We ran r²SCAN+rVV10 on the band of the umbrella of CH3 bonded to Hf (one mode per cell) at the reacting site after the step O-H* + HfCp2Me2 → O-Hf(C5H5)2Me* + CH4 on low-cristobalite SiO$_{2}$(101) (single-silanol coverage: 4.9 nm⁻²) (in-plane cell area of 1.6 nm²) (remark: not checked against measurements; the product may have lower forms) and found that its infrared intensity (per cell, field normal to the surface) is 0.0 km/mol. We ran rev-vdW-DF2 on the band of the rock of GeH3 bonded to Ge (mixed with the rock of GeH3 bonded to Si; 2 modes per cell) at the reacting site after the step Ge2H6(g) → GeH3* + GeH3* (at neighbouring atoms of two dimers in one row (bare Si and bare Ge)) on Si(001)-2×1 with all other surface sites capped by H (in-plane cell area of 2.4 nm²) (remark: not checked against measurements; the product may have lower forms) and found that its infrared intensity (per cell, field normal to the surface) is 1.5 km/mol. We ran r²SCAN+rVV10 on the band of the Mo-N stretch of N bonded to C and Mo (mixed with the C-N stretch of N bonded to C and Mo; bend of NH bonded to Mo and Si; one mode per cell) at the reacting site after the step N-H* + Mo(NtBu)2(NMe2)2 → N-Mo(NtBu)2(NMe2)* + HNMe2 on β-Si$_{3}$N$_{4}$(0001) with 6.0 NH$_{2}$/nm² and 6.0 NH/nm² (in-plane cell area of 1.5 nm²) (remark: not checked against measurements; the product may have lower forms) and found that its infrared intensity (per cell, field normal to the surface) is 31 km/mol. We ran rev-vdW-DF2 on the band of the wag of NH2 bonded to two Mo (one mode per cell) at the reacting site after the step NH3 → NH2* + H* (NH3 dissociates at a bond to H) on bare Mo(110) surface (in-plane cell area of 1.1 nm²) (remark: not checked against measurements; the product may have lower forms) and found that its infrared intensity (per cell, field normal to the surface) is 0.0 km/mol.